Computed values

r2SCAN predicts that aluminum nitride (F-43m) (under [100] uniaxial tensile stress) has a volume change at 1% tensile strain of 0.3 %, a volume change at 2.5% tensile strain of 0.8 %, a volume change at 5% tensile strain of 1.8 %, a volume change at 7.5% tensile strain of 2.8 %, a volume change at 10% tensile strain of 4.0 % and a volume change at 12.5% tensile strain of 5.3 %.